We ran r²SCAN on HSE06 geometries on a hydrogen–magnesium defect pair (Hᵢ–Mg(B)) in c-BN (charge +1, spin 1/2, about Cs symmetry, nucleus: N with 4 B at 1.55 to 1.57 Å, 2.36 Å from the atom with the most spin, mean of 2 alike) (remark: probably depends on the cell's size; in a test radical the isotropic part was over 25% off the all-electron value) and found that its isotropic ¹⁴N hyperfine coupling a is 4.11 MHz and its axial ¹⁴N hyperfine coupling b (A∥ = a + 2b) is 3.14 MHz.

When B on Al's site next to interstitial H in wurtzite AlN in P63mc (charge 0, spin 1/2, about Cs symmetry, nucleus: N with 1 B at 1.60 Å and 3 Al at 1.92 to 1.93 Å, 1.6 Å from the atom with the most spin, mean of 2 alike) is calculated with DD-PBE0 on HSE06 geometries (remark: this charge is never the stable one), the isotropic ¹⁴N hyperfine coupling a is 8.62 MHz, the axial ¹⁴N hyperfine coupling b (A∥ = a + 2b) is 2.45 MHz, the quadrupole coupling eQVzz/h of ¹⁴N is 1.53 MHz and the net spin on the atom (in its Voronoi cell) is 0.048 electrons.

When a hydrogen–lithium defect pair (Hᵢ–Li(Ga)) in wurtzite GaN in P6₃mc (charge +1, spin 1, about Cs symmetry, nucleus: N with 3 Ga at 1.95 to 1.99 Å and 1 Li at 2.05 Å, with the most spin, mean of 2 alike) is calculated with r²SCAN on HSE06 geometries (remark: in a test radical the isotropic part was over 25% off the all-electron value), the isotropic ¹⁴N hyperfine coupling a is 18.4 MHz and the axial ¹⁴N hyperfine coupling b (A∥ = a + 2b) is 13.5 MHz.

When technetium incorporated on the silicon sublattice (Tc(Si)) in β-Si₃N₄ in P6₃/m (charge +1, spin 1, about Cs symmetry, nucleus: N with 2 Si at 1.76 Å and 1 Tc at 1.92 Å, 1.92 Å from the atom with the most spin) is calculated with PBEsol on HSE06 geometries, the isotropic ¹⁴N hyperfine coupling a is -1.47 MHz, the axial ¹⁴N hyperfine coupling b (A∥ = a + 2b) is 2.85 MHz, the quadrupole coupling eQVzz/h of ¹⁴N is -1.21 MHz and the net spin on the atom (in its Voronoi cell) is 0.158 electrons.